DFT results

We ran r2SCAN meta-GGA on Cu6 I1 O8 Tl1 (space group Fm-3m, No. 225) and found that its site moments (Cu) is 0.44 μB, its site moments (I) is 0.07 μB and its site moments (O) is 0.15 μB.

We ran r2SCAN+rVV10 on C22H24CuN14O6 (space group P-1, No. 2) and found that its site moments (Cu) is 0.66 μB.

When Mn5CrO12 (space group C2/m) is calculated with r2SCAN+U+rVV10, the site moments (Cr) is 1.79 μB.

When Ag2 Br6 Cr1 (space group P-1, No. 2) is calculated with r2SCAN+U+rVV10, the site moments (Ag) is -0.16 μB and the site moments (Cr) is 2.92 μB.

We ran r2SCAN meta-GGA on Fe2 Ni9 Rh1 (space group P4/mmm, No. 123) and found that its site moments (Fe) is 3.18 μB and its site moments (Rh) is 0.86 μB.

We ran r2SCAN meta-GGA on Mg1 Ni10 Zr1 (space group Pmmm, No. 47) and found that its site moments (Zr) is -0.12 μB.

When Al1 Co1 Fe2 (space group Pmmm, No. 47) is calculated with r2SCAN meta-GGA, the site moments (Co) is 1.47 μB and the site moments (Al) is -0.11 μB.

We ran r2SCAN+U on Ag5 Co3 F12 (space group P-62m, No. 189) and found that its site moments (Co) is 2.76 μB.